When glassy Si-C-H (41 at.% C and 17 at.% H, balance Si, 1.916 g/cc) is calculated with r2SCAN+rVV10 (remark: a learned potential made the glass; this method failed its lab check; its conductivities tend to be low), the κAF at 100 K is 0.335 W/(m K), the κAF at 150 K is 0.501 W/(m K), the κAF at 200 K is 0.620 W/(m K), the κAF at 250 K is 0.703 W/(m K), the κAF at 400 K is 0.839 W/(m K) and the κAF at 500 K is 0.882 W/(m K). When glassy Hf0.67Zr0.25Zn0.08O1.92 is calculated with r2SCAN+rVV10 (remark: a learned potential made the glass; this method failed its lab check; its conductivities tend to be low), the κAF at 600 K is 1.01 W/(m K). When glassy Si-H-C (32 at.% H and 27 at.% C, balance Si, 2.045 g/cc) is calculated with r2SCAN+rVV10 (remark: a learned potential made the glass; the alloy has partly unmixed; this method failed its lab check; its conductivities tend to be low), the κAF at 100 K is 0.296 W/(m K), the κAF at 150 K is 0.429 W/(m K), the κAF at 200 K is 0.524 W/(m K), the κAF at 250 K is 0.593 W/(m K), the κAF at 400 K is 0.712 W/(m K) and the κAF at 500 K is 0.752 W/(m K). We ran r2SCAN+rVV10 on amorphous Ga29Sb18Se29S24 (remark: a learned potential made the glass; this method failed its lab check; its conductivities tend to be low) and found that its κAF at 100 K is 0.175 W/(m K), its κAF at 150 K is 0.192 W/(m K), its κAF at 200 K is 0.199 W/(m K), its κAF at 250 K is 0.203 W/(m K), its κAF at 400 K is 0.208 W/(m K) and its κAF at 500 K is 0.209 W/(m K). When glassy Ta0.67Hf0.33O2.33 is calculated with r2SCAN+rVV10 (remark: a learned potential made the glass; this method failed its lab check; its conductivities tend to be low), the κAF at 600 K is 0.824 W/(m K). When glassy Ag0.17As0.33S0.5 is calculated with r2SCAN+rVV10 (remark: a learned potential made the glass; this method failed its lab check; its conductivities tend to be low), the κAF at 100 K is 0.179 W/(m K), the κAF at 150 K is 0.195 W/(m K), the κAF at 200 K is 0.203 W/(m K), the κAF at 250 K is 0.207 W/(m K), the κAF at 400 K is 0.213 W/(m K) and the κAF at 500 K is 0.214 W/(m K). We ran r2SCAN+rVV10 on amorphous Y2Si2O7 (remark: a learned potential made the glass; this method failed its lab check; its conductivities tend to be low) and found that its κAF at 600 K is 0.870 W/(m K). We ran r2SCAN+rVV10 on glassy Sb0.05Te0.47Se0.48 (remark: a learned potential made the glass; this method failed its lab check; its conductivities tend to be low) and found that its κAF at 600 K is 0.146 W/(m K). We ran r2SCAN+rVV10 on glassy Ge–Si–Se (20 at.% Ge, 50 at.% Si and 30 at.% Se) (remark: a learned potential made the glass; this method failed its lab check; its conductivities tend to be low) and found that its κAF at 600 K is 0.286 W/(m K). We ran r2SCAN+rVV10 on amorphous C52Si24H19O5 at 2.405 g/cm³ (remark: a learned potential made the glass; this method failed its lab check; its conductivities tend to be low) and found that its κAF at 600 K is 1.12 W/(m K). We ran r2SCAN+rVV10 on glassy As0.2Sb0.27Te0.53 (remark: a learned potential made the glass; this method failed its lab check; its conductivities tend to be low) and found that its κAF at 100 K is 0.137 W/(m K), its κAF at 150 K is 0.142 W/(m K), its κAF at 200 K is 0.144 W/(m K), its κAF at 250 K is 0.145 W/(m K), its κAF at 400 K is 0.146 W/(m K) and its κAF at 500 K is 0.146 W/(m K). When glassy Sb0.16Te0.57S0.27 is calculated with r2SCAN+rVV10 (remark: a learned potential made the glass; this method failed its lab check; its conductivities tend to be low), the κAF at 100 K is 0.130 W/(m K), the κAF at 150 K is 0.136 W/(m K), the κAF at 200 K is 0.138 W/(m K), the κAF at 250 K is 0.139 W/(m K), the κAF at 400 K is 0.140 W/(m K) and the κAF at 500 K is 0.141 W/(m K). We ran r2SCAN+rVV10 on glassy Hf0.59Ta0.22Al0.19O2.02 (remark: a learned potential made the glass; this method failed its lab check; its conductivities tend to be low) and found that its κAF at 600 K is 0.981 W/(m K). When glassy Si0.25Sb0.15Se0.6 is calculated with r2SCAN+rVV10 (remark: a learned potential made the glass; this method failed its lab check; its conductivities tend to be low), the κAF at 600 K is 0.141 W/(m K). We ran r2SCAN+rVV10 on glassy Ti0.88Al0.12O1.94 (remark: a learned potential made the glass; this method failed its lab check; its conductivities tend to be low) and found that its κAF at 100 K is 0.539 W/(m K), its κAF at 150 K is 0.805 W/(m K), its κAF at 200 K is 0.999 W/(m K), its κAF at 250 K is 1.14 W/(m K), its κAF at 400 K is 1.37 W/(m K) and its κAF at 500 K is 1.44 W/(m K). When glassy Ti0.84Pb0.08W0.08O2 is calculated with r2SCAN+rVV10 (remark: a learned potential made the glass; this method failed its lab check; its conductivities tend to be low), the κAF at 600 K is 1.17 W/(m K). We ran r2SCAN+rVV10 on glassy La0.79Zr0.21O1.6 (remark: a learned potential made the glass; this method failed its lab check; its conductivities tend to be low) and found that its κAF at 100 K is 0.429 W/(m K), its κAF at 150 K is 0.562 W/(m K), its κAF at 200 K is 0.648 W/(m K), its κAF at 250 K is 0.703 W/(m K), its κAF at 400 K is 0.782 W/(m K) and its κAF at 500 K is 0.804 W/(m K). We ran r2SCAN+rVV10 on amorphous Sn65Zn35 oxide (remark: a learned potential made the glass; this method failed its lab check; its conductivities tend to be low) and found that its κAF at 600 K is 0.933 W/(m K). When glassy Ti0.51Al0.31Nb0.18O1.94 is calculated with r2SCAN+rVV10 (remark: a learned potential made the glass; this method failed its lab check; its conductivities tend to be low), the κAF at 100 K is 0.486 W/(m K), the κAF at 150 K is 0.725 W/(m K), the κAF at 200 K is 0.903 W/(m K), the κAF at 250 K is 1.03 W/(m K), the κAF at 400 K is 1.25 W/(m K) and the κAF at 500 K is 1.32 W/(m K). We ran r2SCAN+rVV10 on glassy Al0.34Ba0.3La0.28Si0.08O1.39 (remark: a learned potential made the glass; this method failed its lab check; its conductivities tend to be low) and found that its κAF at 100 K is 0.341 W/(m K), its κAF at 150 K is 0.443 W/(m K), its κAF at 200 K is 0.512 W/(m K), its κAF at 250 K is 0.557 W/(m K), its κAF at 400 K is 0.627 W/(m K) and its κAF at 500 K is 0.648 W/(m K). We ran r2SCAN+rVV10 on glassy Zn0.61Ga0.26W0.13O1.39 (remark: a learned potential made the glass; this method failed its lab check; its conductivities tend to be low) and found that its κAF at 600 K is 0.774 W/(m K). We ran r2SCAN+rVV10 on amorphous Si75La25 oxynitride with 67% N (remark: a learned potential made the glass; this method failed its lab check; its conductivities tend to be low) and found that its κAF at 600 K is 1.03 W/(m K). We ran r2SCAN+rVV10 on glassy Hf0.83W0.17O2.17 (remark: a learned potential made the glass; this method failed its lab check; its conductivities tend to be low) and found that its κAF at 100 K is 0.355 W/(m K), its κAF at 150 K is 0.479 W/(m K), its κAF at 200 K is 0.576 W/(m K), its κAF at 250 K is 0.649 W/(m K), its κAF at 400 K is 0.774 W/(m K) and its κAF at 500 K is 0.814 W/(m K). When glassy Si-N-H (35 at.% N and 23 at.% H, balance Si, 2.465 g/cc) is calculated with r2SCAN+rVV10 (remark: a learned potential made the glass; this method failed its lab check; its conductivities tend to be low), the κAF at 100 K is 0.392 W/(m K), the κAF at 150 K is 0.586 W/(m K), the κAF at 200 K is 0.725 W/(m K), the κAF at 250 K is 0.825 W/(m K), the κAF at 400 K is 1.00 W/(m K) and the κAF at 500 K is 1.06 W/(m K). We ran r2SCAN+rVV10 on glassy hafnium aluminum oxynitride (Al/(Hf+Al) = 0.49, N/(N+O) = 0.34) (remark: a learned potential made the glass; this method failed its lab check; its conductivities tend to be low) and found that its κAF at 100 K is 0.349 W/(m K), its κAF at 150 K is 0.508 W/(m K), its κAF at 200 K is 0.640 W/(m K), its κAF at 250 K is 0.742 W/(m K), its κAF at 400 K is 0.919 W/(m K) and its κAF at 500 K is 0.977 W/(m K). We ran r2SCAN+rVV10 on glassy Si0.4Al0.31Ti0.19B0.1O1.79 (remark: a learned potential made the glass; this method failed its lab check; its conductivities tend to be low) and found that its κAF at 100 K is 0.454 W/(m K), its κAF at 150 K is 0.644 W/(m K), its κAF at 200 K is 0.779 W/(m K), its κAF at 250 K is 0.877 W/(m K), its κAF at 400 K is 1.05 W/(m K) and its κAF at 500 K is 1.11 W/(m K). We ran r2SCAN+rVV10 on glassy As0.05Te0.78Se0.06S0.11 (remark: a learned potential made the glass; this method failed its lab check; its conductivities tend to be low) and found that its κAF at 100 K is 0.134 W/(m K), its κAF at 150 K is 0.138 W/(m K), its κAF at 200 K is 0.140 W/(m K), its κAF at 250 K is 0.141 W/(m K), its κAF at 400 K is 0.142 W/(m K) and its κAF at 500 K is 0.142 W/(m K). When amorphous Si70Al15Sr15 oxide is calculated with r2SCAN+rVV10 (remark: a learned potential made the glass; this method failed its lab check; its conductivities tend to be low), the κAF at 100 K is 0.413 W/(m K), the κAF at 150 K is 0.572 W/(m K), the κAF at 200 K is 0.683 W/(m K), the κAF at 250 K is 0.763 W/(m K), the κAF at 400 K is 0.907 W/(m K) and the κAF at 500 K is 0.960 W/(m K). When glassy Zr0.32Ge0.05Te0.63O2 is calculated with r2SCAN+rVV10 (remark: a learned potential made the glass; this method failed its lab check; its conductivities tend to be low), the κAF at 100 K is 0.318 W/(m K), the κAF at 150 K is 0.418 W/(m K), the κAF at 200 K is 0.488 W/(m K), the κAF at 250 K is 0.539 W/(m K), the κAF at 400 K is 0.623 W/(m K) and the κAF at 500 K is 0.650 W/(m K). We ran r2SCAN+rVV10 on glassy Hf0.67Ga0.27Zr0.06O1.86 (remark: a learned potential made the glass; this method failed its lab check; its conductivities tend to be low) and found that its κAF at 100 K is 0.409 W/(m K), its κAF at 150 K is 0.564 W/(m K), its κAF at 200 K is 0.683 W/(m K), its κAF at 250 K is 0.769 W/(m K), its κAF at 400 K is 0.911 W/(m K) and its κAF at 500 K is 0.955 W/(m K). We ran r2SCAN+rVV10 on glassy Si0.72P0.28O2.14 (remark: a learned potential made the glass; this method failed its lab check; its conductivities tend to be low) and found that its κAF at 600 K is 0.974 W/(m K). We ran r2SCAN+rVV10 on amorphous La54Y24Al22 oxynitride with 39% N (remark: a learned potential made the glass; this method failed its lab check; its conductivities tend to be low) and found that its κAF at 100 K is 0.396 W/(m K), its κAF at 150 K is 0.530 W/(m K), its κAF at 200 K is 0.620 W/(m K), its κAF at 250 K is 0.681 W/(m K), its κAF at 400 K is 0.770 W/(m K) and its κAF at 500 K is 0.796 W/(m K).